DFT results

compound, space group, system, functional, remark, result
Ta4N5, No. 87, "boron hopping between interstitial positions, in the slowest direction, within the (001) plane", PBEsol + harmonic transition-state theory on rescaled r²SCAN geometries and vibrations, "not checked against measurements; the barrier for three-dimensional diffusion is at rougher settings; one hop wasn't confirmed by a DFT saddle, so a barrier may be higher; a lower path may have been missed; most of the impurity would be trapped at vacancies, so a measured diffusivity would be lower", common logarithm of the diffusion constant in m² s⁻¹ at 100 °C -55.8; common logarithm of the diffusion constant in m² s⁻¹ at 400 °C -33.7; common logarithm of the diffusion constant in m² s⁻¹ at 800 °C -23.5; Arrhenius activation energy E_a of diffusion at 400 °C 3.67 eV; log₁₀ of the diffusivity prefactor in m²/s at 400 °C -6.2
SiH4* + Br* → SiH3* + HBr* on Mo(321) (6.3 Br/nm² precoverage), -, 1.11 nm² cell, RPBE//rev-vdW-DF2, "not checked against measurements; the layer rearranges into a higher form than its reference, and a lower one may exist; an adsorbed state may be short-lived; it may split as it lands", "surface reaction energy ΔE, each adsorbate in its own cell 0.13 eV"